[DD-RSH-CAM] antimonselite (Sb2Se3), K_Sb, at the 4c position, 6 × Se at ⟨d⟩ = 2.95 Å: shortest K–Se bond length, q = 0 = 3.08 Å, displacement of K from the lattice site in charge state 0 = 0.69 Å, shortest K–Se bond length, q = -2 = 3.12 Å, displacement of K from the lattice site in charge state -2 = 0.47 Å